DFT results

With HSE06, we obtain for a (110) slab of AuNiSb (gold nickel antimonide) [F-43m, no. 216] (6.4 Å thin film) a theoretical band gap of 0.00 eV.
Calculations on the Co-Ga compound CoGa<sub>2</sub> [Fm-3m, no. 225] with WC yield a density of electronic states g(E) within roughly 0.4 eV on either side of the Fermi level of 0.617 states/eV per atom.
Calculations on the (11-20) surface of SrGaSi [P-6m2] (10.4 Å film) with HSE06 yield a theoretical band gap of 0.00 eV.
Calculations on ScPdNiSi<sub>3</sub> (scandium palladium nickel silicide) [C2/m, no. 12] with HSE06 yield a density of electronic states g(E) within roughly 0.4 eV on either side of the Fermi level of 0.298 states/eV per atom.